Simulation summary

When triclinic Cd6ZnHgS6Te2 (P1, #1) is calculated with r²SCAN, the Cd3ZnS3Te–Cd3HgS3Te mixing energy (Cm endmembers as reference) is -1.563 meV atom⁻¹.